{"formula": "gaseous As(OH)(OiPr)2", "case": "name: hydroxydiisopropoxyarsine", "xc": "ωB97M-V//ωB97X-D3(BJ)", "O 2p character of the vertically ionized orbital [%]": 52, "As 4p character of the vertically ionized orbital [%]": 17, "C 2p character of the vertically ionized orbital [%]": 12, "As 4s character of the vertically ionized orbital [%]": 11, "RMS radius of the orbital vacated by vertical ionization [angstrom]": 2.0}